Computed values

crystal & space group & case & theory & remark & result \\
\hline
(110) face of bare molybdenum & - & ordered monolayer of the carboxylic acid C11H5F17O2 (R-COOH → RCOO* + ½ H2, R = 1H,1H,2H,2H-perfluorodecyl), 2.86 × 10¹⁴ molecules/cm², 1 per cell & r²SCAN+rVV10 on rev-vdW-DF2 geometries & this kind of calculation missed its lab check; such changes were mostly too negative; a carboxylate has bent over, and binds through its carbon too & coating-induced work function change 0.63 eV \\
reaction Mo((CH3)3CNH)N* → MoN* + (CH3)3CNH* on Mo/N-terminated β-Mo2N(001) & - & - & r²SCAN+rVV10//rev-vdW-DF2 & the same calculation in rev-vdW-DF2 missed its lab check; no saddle, as the path falls straight to the products & activation energy along the proposed path, from the adsorbed reactant 0.95 eV \\
single layer of SnS-type GeSe & - & polar input structure, geometry optimized & r²SCAN+rVV10 & not checked against measurements & valence band maximum relative to the vacuum above (at 0.78 of the way from Γ to X) -4.960 eV; CBM energy at 0.76 of the distance from Γ to Y, referenced to the top-surface vacuum level -3.383 eV \\
reaction CHF₂CHF₂(g) + e⁻ → CHF₂⁺(g) + CHF₂(g) + 2e⁻ & - & parent molecule: 1,1,2,2-tetrafluoroethane & ωB97M-V//ωB97X-D3(BJ) & - & E_th (thermochemical, 0 K) 12.62 eV \\
interstitial C solute at the asymmetric 52.2° Σ75 (3 4̄ 0)/(2 1̄1 10) boundary in fcc Ir & - & MLFF-screened site, rank 82 out of 160 counting from the most stable, areal solute concentration 0.9 atoms/nm² & RPBE & not checked against measurements & binding energy relative to the solute's most stable bulk Ir site, negative when bound -0.72 eV \\
polar orthorhombic (Pca21) Hf₀.₅Zr₀.₅O₂ with In on 12.5% of the cation sites and Nb on 12.5% of the cation sites & - & no applied stress, one quasirandom Hf₁₂Zr₁₂In₄Nb₄O₆₄ supercell, single-domain homogeneous reversal, Pbcm-mediated, O crossing from one side of the cation planes to the other & r2SCAN & not checked against measurements & transition-state energy for polarization switching, relative to the initial polar state 143.5 meV per formula unit; energy difference between the reversed and initial states at fixed dopant positions 2.9 meV per formula unit; ferroelectric polarization P_s along c, half of the total reversal 2P_s 69.9 μC/cm² \\
the gas-phase ligand exchange SiH2I2 + Al(C2H5)3 → SiHI2CH2CH3 + AlH(C2H5)2 & - & - & PBE0-D3(BJ)//ωB97X-D3(BJ) & not checked against measurements & ΔH_r(T = 298 K) -24.6 kJ/mol \\
AlAs & - & phosphorus incorporated on the aluminum sublattice (P(Al)), neutral charge state, defect density 1×10²⁰ cm⁻³ & PBEsol (partly with r²SCAN force constants) + T-matrix and Boltzmann transport & the same calculation in r2SCAN missed its lab check; from a small supercell, whose images affect the defect strongly; the force constants are rough & average phonon-defect relaxation rate 1/τ at 0.5 THz, force-constant change only 0.25 ns⁻¹; average phonon-defect relaxation rate 1/τ at 1 THz, force-constant change only 5.9 ns⁻¹; average phonon-defect relaxation rate 1/τ at 1.5 THz, force-constant change only 73 ns⁻¹; average phonon-defect relaxation rate 1/τ at 2 THz, force-constant change only 170 ns⁻¹; average phonon-defect relaxation rate 1/τ at 3 THz, force-constant change only 51 ns⁻¹; average phonon-defect relaxation rate 1/τ at 4 THz, force-constant change only 44 ns⁻¹ \\
bare copper(111) & - & NH3 adsorbed on a full inhibitor layer of acetic acid (bound by AcOH → C2H3O2* + ½ H2; 6.7 per nm²), 1.48 nm² surface unit cell, gas-phase pressure of 10 Pa & transition-state theory on rev-vdW-DF2//r²SCAN+rVV10 & r2SCAN+rVV10 missed its lab check on layers' densities and losses; includes a rearrangement of the surface & log10(equilibrium coverage) of the molecularly adsorbed species at 250 °C, as a fraction of sites and with reactions neglected -10.6 \\
wurtzite-structure AlN containing 4.17 at.% boron and 4.17 at.% lanthanum relative to total cations & - & unstressed, disorder represented by a single Al₄₄B₂La₂N₄₈ quasirandom cell & PBEsol & - & stiffened longitudinal acoustic velocity along c 10.18 km s⁻¹ \\
alpha-quartz SiO₂ & - & nitrogen interstitial (Nᵢ), overall spin moment 0 μB when the defect charge is -1, 1 μB when it is -2, metastable arrangement when it is -1 & r2SCAN & a lower electronic state was found; one charge is never the lowest (negative U); such values missed their lab check & structural relaxation energy of the q = -1 state from the atomic positions of the q = -2 state 2.63 eV \\
transition state of the gas-phase abstraction Ru(PhEt)(chd) + H → Ru(cyclo[C(CH2CH2)CHCHCHCHCH])(chd) + H2 & - & doublet path; PhEt: ethylbenzene, chd: 1,3-cyclohexadiene & ωB97X-D3(BJ) & - & bond-breaking C···H distance 1.40 Å; Mayer bond index of the breaking C···H bond 0.43; interatomic distance of the nascent H-H bond 0.92 Å; Mayer bond order (MBO) of the H–H bond being formed 0.57 \\
In-Ga-Zn oxide (amorphous, 1:3:6 metal atomic ratio) & - & H on metal at interstitial H (charge -1) & r2SCAN & such values missed their lab check, which had only other elements; a learned potential made the glass; some sites include a lasting rearrangement of the glass; most sites probably have a lower form & avg. absolute ²H QCC (C_Q, 16 sites) 0.065 MHz; min abs(C_Q) for ²H over 16 sites 0.047 MHz; largest absolute ²H quadrupole coupling constant C_Q among 16 sites 0.077 MHz; variability (1 SD) in the magnitude of the ²H QCC (C_Q) across 16 sites 0.011 MHz; size of the quadrupole coupling C_Q of ²H (mean over the 4 sites where it's bonded to 1 Ga and 1 Zn) 0.063 MHz; size of the quadrupole coupling C_Q of ²H (mean over the 6 sites where it's bonded to 2 Zn) 0.059 MHz \\
clean InP(001)-(2×4) in the mixed-dimer model & - & neutral Be atom on In's site, surface supercell of 2.77 nm² & r²SCAN+rVV10 & this method missed its lab check & ΔE_seg(L6→L1, the top layer), negative for favourable segregation 0.69 eV; segregation energy from the sixth atomic layer to the second atomic layer (a fourfold site next to two cations) (negative if favourable) 0.14 eV; segregation energy from the sixth atomic layer to the second atomic layer (a threefold site next to one cation) (negative if favourable) -0.02 eV; segregation energy to the 4th atomic layer from the 6th (negative = energetically favored) -0.15 eV \\
(100)-oriented Si substrate (2×1, every dimer atom bonded to one H) relative to an amorphous SiO₂ substrate (4.1 OH/nm²) & - & initial uptake of tricarbonyl(trimethylenemethane)ruthenium after the inhibitor butylphosphonic acid (100 Pa; a full layer wherever it stays), at 10 Pa precursor & transition-state theory on HSE06-D3(BJ)//r²SCAN+rVV10 (no better than guessing on published processes) & r2SCAN+rVV10 missed its lab check on sticking probabilities; first steps on ideal surfaces, not a film's selectivity; one patch of a glass that a learned potential made; the reference surface relaxed to a lower form; the slab has a lower form; this approach missed its lab check on selectivity; uptake on H-terminated Si is rough; uptake on SiO2 may be too high & log10 of the uptake rate on hydrogen-terminated silicon relative to SiO₂ at 150 °C 4.6; log10 of the uptake rate on hydrogen-terminated silicon relative to SiO₂ at 250 °C 4.2; log10 of the uptake rate on hydrogen-terminated silicon relative to SiO₂ at 350 °C 3.8 \\
Al & No. 225 & argon at a substitutional site (Ar(Al)) & r2SCAN & - & point-defect relaxation volume from a 216-site supercell calculation 20.2 Å^3; d_min(defect–Al) 2.96 Å \\